Calculated properties

Q: What does HSE06 give for GaMoSbO₆ (P4₂nm, no. 102)?
A: The calculated electronic band gap is 1.87 eV.